First-principles data

compound  system  functional  computed minimum direct energy gap [eV]  measured
cubic barium titanium oxide  -2.4% biaxial strain in (001), no Poisson relaxation  GW (G₀W₀@PBEsol)  3.348  unstrained BaTiO3 (Pm-3m): band gap 3.41 eV (thermal gap from high-temperature equilibrium conductivity (above 600 C), conductivity minimum vs PO2)